DFT (r2SCAN) predicts that Co11Nb13Ge12 (No. 6) has a bulk modulus of 188 GPa. r2SCAN+rVV10 gives Sr2CN2F2 (No. 64) a net magnetic moment of 0.0 μB per atom.